Formula  Case  Functional  Remark  Adsorption energy, negative when adsorption is favourable [eV]
SiF4 adsorbed on amorphous SiO2 with 4.1 Si-CH3 per nm²  coverage 0.69 per nm², intact  RPBE-D3//r2SCAN+rVV10  not checked against measurements; one small patch, and a learned potential made the glass  -0.32